According to PET-OMat-S (machine-learned potential), neutral interstitial N in C1 Hf2 N3 Ti2 [R3m, #160] (32-atom cell, from the pure elements) has a defect formation enthalpy ΔH_f of 2.99 eV.
At the hybrid DFT (HSE06) level, TaMoSi [P-62m] shows a density of states within about 0.4 eV of the Fermi energy of 0.276 states/eV per atom.